Calculated properties

According to DFT-r2SCAN, LaIr2GaSi [I4mm] has an abs(C_Q) for Ir of 95.0 MHz and a highest Ir NQR frequency of 50.6 MHz.

According to DFT-r2SCAN, CrMnIr4Ga2 [P4/mmm] has a (V_xx − V_yy)/V_zz at the Cr site of 0.11 and a (V_xx − V_yy)/V_zz at the Mn site of 0.41.

According to r²SCAN0, Ti2SnC MAX phase [P63/mmc] has an E_form of -0.8 eV per atom.

According to r²SCAN+SOC, MnGaAl3 [Imma] has a MAE density of 0.25 MJ/m³ and an E_MAE of 0.12 meV per magnetic atom.

At the DFT-r2SCAN level, MgPt3(SO4)6 [R3] (for T = 300 K) shows an ω at 90% κ_ph accumulation of 115 cm⁻¹.

According to GW (G0W0 from r²SCAN), Cu3POSe3 [Cm] has a calculated min. direct gap of 1.54 eV, a calculated band gap with SOC of 1.21 eV and a calculated minimum vertical band gap in the presence of SOC of 1.54 eV.

According to r²SCAN with HSE06 band edges, Mn on Ti's site in La2TiO5 [Pnma] (in the growth that favours it most) (remark: further charges may be stable) has a defect formation energy at the valence band maximum (q = +1) of -1.06 eV and a defect formation energy at the valence band maximum (q = 0) of 0.59 eV.

According to r²SCAN+rVV10, Bi [Cmcm] has a visible light transmission (VLT) through a 10 nm film of 22 %.

At the r²SCAN+SOC level, free holes in Bi3AsTe6 [R3m] (remark: The undoped crystal's own electrons and holes change the coefficient by 10 μV/K or more up to 10¹⁹ per cm³ at 300 K, up to 10²⁰ at 600 K and up to 10²⁰ at 900 K, and the second set's often at heavier doping and lower temperature too. Those values, of which some even have their sign reversed, hang on the gap, and on giving electrons and holes the same relaxation time. r2SCAN usually makes a gap too narrow. HSE06 gives these bands a gap of 0.07 eV) shows a Seebeck coefficient α for a doping density of 1e+18/cm³ at 900 K of -9 μV/K, a Seebeck coefficient α for a doping density of 1e+19/cm³ at 900 K of 7 μV/K, a Seebeck coefficient α for a doping density of 1e+20/cm³ at 900 K of 122 μV/K and a Seebeck coefficient α for a doping density of 1e+21/cm³ at 900 K of 103 μV/K.

According to r²SCAN+SOC, C8H7CuO2S [Pc] has a S (undoped, highest-σ direction, 600 K) of 841 μV/K, a S (undoped, highest-σ direction, 900 K) of 666 μV/K, an intrinsic thermopower along the second most conductive direction at 600 K of -467 μV/K and an intrinsic thermopower along the second most conductive direction at 900 K of -152 μV/K.

At the r²SCAN+SOC level, Ni4PdPt [C2/m] shows a MAE density of 1.77 MJ/m³, an E_MAE of 0.20 meV per magnetic atom, an anisotropy field of 7.0 T, a hardness parameter κ of 2.34 and an upper bound on (BH)_max of 81 kJ/m³.

At the DFT-r2SCAN level, Ir-193 Mossbauer data on Ca3Ir2Ge4 [C2/m] shows an iridium quadrupole splitting Δ of 1.74 mm/s, an electric field gradient V_zz at Ir of 9.88 ×10²¹ V/m² and a (V_xx − V_yy)/V_zz at the Ir site of 0.96.

At the DFT-r2SCAN level, Ca3Au9Si2 [Pnnm] shows a (V_xx − V_yy)/V_zz at the Si site of 0.17.

At the DFT-r2SCAN level, CeIr3Si2 [P6/mmm] shows an electric field gradient V_zz at Ir of 9.92 ×10²¹ V/m², a (V_xx − V_yy)/V_zz at the Ir site of 0.56, an abs(C_Q) for Ir of 196 MHz and a highest Ir NQR frequency of 103 MHz.

According to r²SCAN+rVV10, SrGeSe2 [Pmc21] has a single-axis rms displacement u_rms (Sr, 0 K) of 0.044 Å, a single-axis rms displacement u_rms (Ge, 0 K) of 0.047 Å and a single-axis rms displacement u_rms (Se, 0 K) of 0.045 Å.

At the DFT-r2SCAN level, Ba2RhIrN2 [Pmmm] shows an electric field gradient V_zz at Ir of -57.6 ×10²¹ V/m², a (V_xx − V_yy)/V_zz at the Ir site of 0.09, an abs(C_Q) for Ir of 1136 MHz and a highest Ir NQR frequency of 569 MHz.